First-principles data

| Compound | Symmetry | System | Method | Remark | Result |
|---|---|---|---|---|---|
| InGaN2 | I-42d | +1% biaxial strain in the (001) plane | r2SCAN | - | lattice constant a 4.825 Å; lattice constant c 9.259 Å; density 6.550 g/cm³; mean distance to the nearest neighbour 2.016 Å; shortest distance from Ga to its first shell of neighbours 1.965 Å; longest distance from Ga to its first shell of neighbours 1.965 Å |
| ordered Cd0.25Hg0.5Zn0.25S | Cm | - | HSE06 | - | calculated band gap 1.3 eV |
| ScCa2O3Cl | P4/nmm | - | r2SCAN+D3(BJ)-ATM | - | calculated band gap 4.5 eV |
| AuCa4 | Pm-3m | - | HSE06 | without LO-TO splitting | highest zone-center phonon 207 cm-1 |
| half-Heusler IrTiAs | - | - | HSE06 | - | volume 17 Å³/atom |
| Cr2TaS6 | C2/m | - | PBEsol | - | magnetic moment 0.6 μB/atom |
| orthorhombic VInO4 | - | strained +0.75% in shear between [010] and [001] | PET-OMat-S (machine-learned potential) | - | lowest optical phonon at the zone centre (negative if imaginary) 100.1 cm⁻¹ |
| AgTlTe | P-6m2 | - | AM05 | - | calculated band gap 0.0 eV |
| Cu3SbS4 | I-42m | constrained to the Cu3SbSe4 lattice | r2SCAN+SOC | - | density of states within about 0.2 eV of the Fermi level 0.334 states/eV per atom |
| ZnSiN2 | R-3m | - | PBEsol | - | static dielectric constant 43 |
| Ag2Al | Fm-3m | - | PBEsol | - | density of states within about 0.2 eV of the Fermi level 0.387 states/eV per atom; mean Fermi velocity 11.96 10⁵ m/s; shear modulus (Hill average) 11.66 GPa; Young's modulus (Hill average) 33.49 GPa; elastic constant C11 97.89 GPa; elastic constant C12 81.29 GPa |
| Al2Sr3As3P | C2 | +2.4% [100] uniaxial strain | HSE06 | - | lattice constant a 13.82 Å; lattice constant b 10.37 Å; lattice constant c 6.724 Å; density 3.948 g/cm³; mean distance to the nearest neighbour 2.650 Å; shortest distance from As to its first shell of neighbours 2.468 Å |
| Al4Fe3MnY2C2 | Fmmm | - | rMS-RPBEl | doubtful: it includes the strain energy of another functional's geometry | formation energy -0.3 eV/atom |
| InPd2Sr | R-3m | - | MACE-MPA-0 (machine-learned potential) | - | bulk modulus 45 GPa |
| NbW2VSi4 | Pmm2 | - | HSE06 | doubtful: it includes the strain energy of another functional's geometry | formation energy -0.2 eV/atom |
| Ta4SbC2As | P-6m2 | - | MACE-MPA-0 (machine-learned potential) | - | lowest optical phonon at the zone centre (negative if imaginary) 51.13 cm⁻¹ |
| MoZr2 | P-3m1 | - | r2SCAN | - | formation energy 0.1 eV/atom |
| MgCu2SnSe4 | P-42m | - | LDA | - | formation energy -0.5 eV/atom |
| AlIn2N3 | P3m1 | -0.5% [0001] uniaxial strain | r2SCAN | - | lattice constant a 3.385 Å; lattice constant c 8.346 Å; density 5.988 g/cm³; mean distance to the nearest neighbour 2.015 Å; shortest distance from In to its first shell of neighbours 2.118 Å; longest distance from In to its first shell of neighbours 2.183 Å |
| Ti2PtAl3 | Cmmm | - | r2SCAN | - | volume 15 Å³/atom |
| Zn2GeTe4 | I-42m | -1.5% [100] uniaxial strain | r2SCAN | without LO-TO splitting | highest zone-center phonon 223 cm-1 |
| Hf2ZrS3Se3 | P3m1 | - | LDA | - | formation energy -1.5 eV/atom |
| YLa2Ag | P4/mmm | - | OFR2 | - | formation energy 0.0 eV/atom |
| ordered Sr0.25Ca0.75S | P4/mmm | - | PBEsol | - | hole mass (harmonic mean over directions) 0.478 m_e; shear modulus (Hill average) 39.51 GPa; Young's modulus (Hill average) 96.92 GPa; elastic constant C11 108.6 GPa; elastic constant C12 46.54 GPa |